| compound | symmetry | system | theory | remark | result |
|---|---|---|---|---|---|
| hexagonal Y3CuGeSe7 | P63 | - | r²SCAN with spin–orbit coupling | - | undoped Seebeck coefficient at 600 K in the density-of-states scattering model -664 uV/K |
| cubic Cs2RbMgF6 | Fm-3m | - | r2SCAN | - | V_zz(Cs) -1.29 ×10²¹ V/m²; quadrupole asymmetry parameter for cesium 0.00; unsigned quadrupole coupling constant (QCC) of Cs 0.107 MHz; highest zero-field quadrupole resonance frequency of the Cs nuclei 0.023 MHz; V_zz(Rb) 0.187 ×10²¹ V/m²; quadrupole asymmetry parameter for rubidium 0.00 |
| monoclinic Tl2HfSe3 | P21/m | Hf-site Nb | DD-RSH-CAM | - | (+/0) thermodynamic transition level above the valence band edge 0.10 eV; (+/0) thermodynamic transition level below the conduction band edge 0.99 eV; (0/−) thermodynamic transition level above the valence band edge 0.61 eV; (0/−) thermodynamic transition level below the conduction band edge 0.47 eV; (−/2−) thermodynamic transition level above the valence band edge 1.06 eV; (−/2−) thermodynamic transition level below the conduction band edge 0.03 eV |
| alpha-zirconium nitride iodide | Pmmn | - | HSE06 with spin–orbit coupling | - | σ/τ (undoped, 900 K) 2.3e-05 ×10¹⁸ per Ω m s |
| orthorhombic BaAuZn | Immm | - | r2SCAN | - | unsigned quadrupole coupling constant (QCC) of Au 343 MHz; highest zero-field quadrupole resonance frequency of the Au nuclei 175 MHz |
| Mn3InSb5 | P6/mmm | - | r²SCAN with spin–orbit coupling | - | orbital moment per Mn atom (M ∥ c) 0.019 Bohr magnetons; orbital magnetic moment of manganese with spins along the a axis 0.050 Bohr magnetons |
| trigonal LaYAu2Si2 | P-3m1 | Au-197 Moessbauer spectrometry | r2SCAN | - | QS(Au) 4.56 mm/s; V_zz(Au) 43.0 ×10²¹ V/m²; quadrupole asymmetry parameter for gold 0.00 |
| tetragonal Ti3VFe2 | P4/mmm | - | r2SCAN | - | total magnetic moment per atom 0.06 μB/atom |
| TlGdSeS | R3m | - | r²SCAN with spin–orbit coupling | - | magnetocrystalline anisotropy constant 0.087 MJ/m³; magnetic anisotropy ΔE 0.060 meV per magnetic atom |
| tetragonal V3Ru2Rh | P4/mmm | - | r²SCAN with spin–orbit coupling | - | magnetocrystalline anisotropy constant -0.20 MJ/m³; magnetic anisotropy ΔE -0.035 meV per magnetic atom |
| trigonal RbHgGaF6 | P312 | - | r2SCAN | - | V_zz(Hg) 15.6 ×10²¹ V/m²; quadrupole asymmetry parameter for mercury 0.00 |
| orthorhombic BaIr2B2 | Fddd | - | r2SCAN | - | V_zz(Ir) 36.2 ×10²¹ V/m²; quadrupole asymmetry parameter for iridium 0.34 |
| monoclinic SrCaNi | P21/m | - | r²SCAN+rVV10 | - | unsigned quadrupole coupling constant (QCC) of Ca 2.06 MHz; highest zero-field quadrupole resonance frequency of the Ca nuclei 0.411 MHz; V_zz(Ni) -0.66 ×10²¹ V/m²; quadrupole asymmetry parameter for nickel 0.51; unsigned quadrupole coupling constant (QCC) of Ni 2.57 MHz; highest zero-field quadrupole resonance frequency of the Ni nuclei 1.34 MHz |
| tetragonal HfZr3O8 | I-42m | Hf-site Cr | r²SCAN with HSE06 band edges | - | (−/2−) thermodynamic transition level above the valence band edge 4.72 eV; (−/2−) thermodynamic transition level below the conduction band edge 1.11 eV |
| monoclinic SbAsSe3 | P21/m | - | r²SCAN with spin–orbit coupling | The undoped crystal's own electrons and holes change the coefficient by 10 μV/K or more up to 10¹⁹ per cm³ at 600 K and up to 10²⁰ at 900 K, and the second set's often at heavier doping and lower temperature too. Those values, of which some even have their sign reversed, hang on the gap, and on giving electrons and holes the same relaxation time. r2SCAN usually makes a gap too narrow. HSE06 gives these bands a gap of 0.54 eV | intrinsic Seebeck coefficient along the second most conductive axis at 300 K -26 uV/K |
| orthorhombic scandium niobate | Pnc2 | O interstitial | r²SCAN with HSE06 band edges | - | free-to-bound emission linewidth at 300 K (electron capture in charge state -1) 0.85 eV |